tetragonal lanthanum bismuth aluminum oxide (LaBiAl₂O₆) (I4̄2m) by GGA-PBEsol => lowest optical phonon at the zone centre (negative if imaginary) -122.8 cm⁻¹
monoclinic tungsten titanium molybdenum selenide (WTiMo₂Se₈) (Pm) by PBE+D3(BJ) => volume 20.4 Å³ per atom
tetragonal ordered Cd₀.₅Zn₀.₅Te (P4̄m2) by r²SCAN => volume 31.5 Å³ per atom
tetragonal GdCo₂GeSi (I4mm) by MACE-MPA-0 (machine-learned potential) => bulk modulus 129 GPa
rhombohedral LiBS₂ (lithium metathioborate) (R3m), 2 GPa by mBJ => electron effective mass 0.50 electron masses
Rb4SnO4 (P-1), +3% uniaxial strain along [100] by SCAN => electron effective mass 0.41 electron masses
rhombohedral ordered ZnS₀.₅Te₀.₅ (R3m), +1.6% biaxial strain in (0001), no Poisson relaxation by PBE+D3 (remark: doubtful: the gap is so narrow that the bands may be inverted) => electron effective mass 0.10 electron masses
α-PbO2-type stannic oxide (Pbcn), biaxial ε∥ = +2%, (010) plane by rigid-ion Morse (force field) => energy relative to the unstrained cell 10.85 meV/atom, mean in-plane stress, positive in tension 7.220 GPa
hexagonal tantalum silicide (TaSi) (P6₃/mmc), 3 GPa by GGA-PBE => volume 20.4 Å³ per atom
hexagonal K-Co-Ni-In compound KCoNiIn₉ (P6̄m2), biaxial ε∥ = -1.2%, (101̄0) plane by GGA-PBEsol => lattice constant c 4.216 Å, density 7.250 g/cm³, mean distance to the nearest neighbour 2.758 Å, shortest distance from In to its first shell of neighbours 2.489 Å, longest distance from In to its first shell of neighbours 3.290 Å, strain normal to the (10-10) plane 0.961 %
vanadium molybdenum sulfide (VMoS₄), nanosheet by LDA => work function 6.10 eV
trigonal niobium tungsten rhenium sulfide (NbW₂ReS₈) (P3m1) by LDA (remark: doubtful) => magnetic moment 0.00 μB per atom